Computed values

- Mo (110), bare, bis(ethylcyclopentadienyl)ruthenium adsorbed on a full inhibitor layer of butanal (bound by butanal → C4H7O* + ½ H2; 5.9 per nm²), less one molecule per cell,, 1.54 nm² periodic slab model: transition-state theory on optB88-vdW//r²SCAN+rVV10 (remark: not checked against measurements; with estimated vibrations) Arrhenius activation energy of molecular desorption (250 °C) 0.79 eV, log10 of the rate constant of molecular desorption in s⁻¹ (150 °C) 8.8, log10 of the rate constant of molecular desorption in s⁻¹ (250 °C) 10.6, log10 of the rate constant of molecular desorption in s⁻¹ (350 °C) 11.8
- interstitial hydrogen in low-density amorphous InGaZnO4 (5.53 g/cm³), +1 charge state, Ga–OH–Zn hydroxyl, d(Ga–O) = 1.88 Å, d(Zn–O) = 2.00 Å, d(H···O) = 2.05 Å to the next O: r2SCAN meta-GGA (remark: a learned potential made the glass; this method's wavenumbers just missed their lab check) harmonic O-H stretch wavenumber 3570 cm-1, O-H bond length 0.975 Å, Bader charge of H 0.60 e